{"compound": "PdCr2Se4", "space_group": "Fd-3m", "method": "r²SCAN", "average Pd Bader charge [e]": 0.20, "average Cr Bader charge [e]": 1.22, "average Se Bader charge [e]": -0.66}
{"compound": "CaRhGa2", "space_group": "Pnma", "method": "r²SCAN", "average Ca Bader charge [e]": 1.36, "average Rh Bader charge [e]": -1.20, "average Ga Bader charge [e]": -0.08}
{"compound": "C15 Ni2Ca", "method": "r²SCAN", "average Ca Bader charge [e]": 1.25, "average Ni Bader charge [e]": -0.63}
{"compound": "Mg5Ir4Sn", "space_group": "C2/m", "method": "r²SCAN", "average Mg Bader charge [e]": 1.59, "average Ir Bader charge [e]": -2.08, "average Sn Bader charge [e]": 0.36}
{"compound": "AlGaY4O", "space_group": "Cmcm, No. 63", "method": "r²SCAN", "average Y Bader charge [e]": 1.52, "average Ga Bader charge [e]": -2.31, "average Al Bader charge [e]": -2.23, "average O Bader charge [e]": -1.54}
{"compound": "Ni3Mg2Ge", "space_group": "P6_3/mmc, No. 194", "method": "r²SCAN", "average Mg Bader charge [e]": 1.59, "average Ni Bader charge [e]": -0.87, "average Ge Bader charge [e]": -0.57}
{"compound": "BaAuSe2O6", "space_group": "C2/c, No. 15", "method": "r²SCAN", "average Ba Bader charge [e]": 1.71, "average Au Bader charge [e]": 0.90, "average Se Bader charge [e]": 2.02, "average O Bader charge [e]": -1.11}
{"compound": "RbAgZrBr6", "space_group": "P-31c", "method": "r²SCAN+rVV10", "average Rb Bader charge [e]": 0.86, "average Ag Bader charge [e]": 0.55, "average Zr Bader charge [e]": 2.29, "average Br Bader charge [e]": -0.62}
{"compound": "Hf2CAs", "space_group": "P6_3/mmc, No. 194", "method": "r²SCAN", "average Hf Bader charge [e]": 1.86, "average C Bader charge [e]": -2.22, "average As Bader charge [e]": -1.50}
{"compound": "BiCoAs", "space_group": "P2_1/c, No. 14", "method": "r²SCAN", "average Co Bader charge [e]": -0.01, "average Bi Bader charge [e]": 0.32, "average As Bader charge [e]": -0.31}
{"compound": "PuCsCl14", "space_group": "C2, No. 5", "method": "r²SCAN+rVV10", "average Cs Bader charge [e]": 0.89, "average Pu Bader charge [e]": 2.28, "average Cl Bader charge [e]": -0.23}
{"compound": "InZn8Ni4", "space_group": "I4/mmm, No. 139", "method": "r²SCAN", "average Ni Bader charge [e]": -0.37, "average Zn Bader charge [e]": 0.12, "average In Bader charge [e]": 0.47}
{"compound": "La6Ru3Au", "space_group": "P21/m", "method": "r²SCAN", "average La Bader charge [e]": 1.13, "average Ru Bader charge [e]": -1.77, "average Au Bader charge [e]": -1.46}
{"compound": "C12H24N2O6S2V", "space_group": "P1", "method": "r²SCAN+rVV10", "average N Bader charge [e]": -1.14, "average H Bader charge [e]": 0.14, "average V Bader charge [e]": 2.07, "average C Bader charge [e]": 0.35, "average O Bader charge [e]": -1.19, "average S Bader charge [e]": -0.04}
{"compound": "double perovskite PtCoLa2O6", "method": "r²SCAN+U", "average La Bader charge [e]": 2.16, "average Co Bader charge [e]": 1.42, "average Pt Bader charge [e]": 1.51, "average O Bader charge [e]": -1.21}
{"compound": "ReCl2F6", "space_group": "Pc", "method": "r²SCAN+rVV10", "average Re Bader charge [e]": 3.26, "average Cl Bader charge [e]": 0.03, "average F Bader charge [e]": -0.55}